At the DFT-PBE level, NaNO3 (R32) (+4.5% shear strain between [1-100] and [0001]) shows a lowest Γ-point phonon frequency excluding acoustic modes (imaginary reported as negative) of 45.04 cm-1, a mean high-frequency relative permittivity of 2.200 and an isotropically averaged refractive index n(λ → ∞) of 1.483. When unstrained NaNO3 (nitratine, R-3c) is measured, the refractive index is 1.5 (at 589 nm, mean refractive index).

According to SevenNet-l3i5 (machine-learned potential), trigonal Fe3SSe2 (#164) has a lowest Γ-point phonon frequency excluding acoustic modes (imaginary reported as negative) of -61.62 cm-1.

At the DFT-PBE level, tetragonal PbMgO2 (#129) shows a lowest Γ-point phonon frequency excluding acoustic modes (imaginary reported as negative) of 22.13 cm-1, a mean high-frequency relative permittivity of 5.932 and an isotropically averaged refractive index n(λ → ∞) of 2.436.

According to DFT-PBEsol, cubic SrHF (#216) ((001) biaxial strain, ε = +0.75%) has a lowest Γ-point phonon frequency excluding acoustic modes (imaginary reported as negative) of 216.8 cm-1 and a mean high-frequency relative permittivity of 2.820.

At the PET-OMat-S+D3(BJ) (machine-learned potential) level, Mg2AsBr (R3m) shows a lowest Γ-point phonon frequency excluding acoustic modes (imaginary reported as negative) of 42.58 cm-1.

According to PET-OMat-S (machine-learned potential), NbW2Mo (Pmmm) has a lowest Γ-point phonon frequency excluding acoustic modes (imaginary reported as negative) of 145.0 cm-1.

According to GFN1-xTB (tight binding), Ge7Si (Pmm2) (+3% biaxial strain in the (100) plane, other dimensions held) has a lowest Γ-point phonon frequency excluding acoustic modes (imaginary reported as negative) of 64.88 cm-1.

According to rev-vdW-DF2, trigonal HfSSe (#156) ((0001) biaxial strain, ε = -1.5%) has a lowest Γ-point phonon frequency excluding acoustic modes (imaginary reported as negative) of 105.7 cm-1.

At the AM05 level, Rb2PdC2 (P-3m1) (+1.5% biaxial strain in the (0001) plane) shows a lowest Γ-point phonon frequency excluding acoustic modes (imaginary reported as negative) of 33.70 cm-1, a mean high-frequency relative permittivity of 5.289 and an isotropically averaged refractive index n(λ → ∞) of 2.300.

At the DFT-PBE level, cubic Li2LaGa (#225) shows a lowest Γ-point phonon frequency excluding acoustic modes (imaginary reported as negative) of 88.12 cm-1.

At the MACE-MPA-0 (machine-learned potential) level, rhombohedral SnGeSeTe (#160) (+1% [0001] uniaxial strain) shows a lowest Γ-point phonon frequency excluding acoustic modes (imaginary reported as negative) of 57.14 cm-1.

At the PET-MAD-S 1.6 (machine-learned potential) level, Cd4S3Te (P3m1) shows a lowest Γ-point phonon frequency excluding acoustic modes (imaginary reported as negative) of 28.37 cm-1.

At the DFT-PBEsol level, α-cristobalite SiO2 (under 3 GPa pressure) shows a lowest Γ-point phonon frequency excluding acoustic modes (imaginary reported as negative) of 79.36 cm-1.

According to DFT-PBEsol, cubic Sr2CuAsO6 (#225) has a lowest Γ-point phonon frequency excluding acoustic modes (imaginary reported as negative) of 39.00 cm-1.

According to GFN1-xTB (tight binding), tetragonal ordered Ga0.5Al0.5P (#115) has a lowest Γ-point phonon frequency excluding acoustic modes (imaginary reported as negative) of 105.8 cm-1.

According to DFT-PBE, cubic ordered Ga0.25Sc0.75N (#215) has a lowest Γ-point phonon frequency excluding acoustic modes (imaginary reported as negative) of 200.9 cm-1.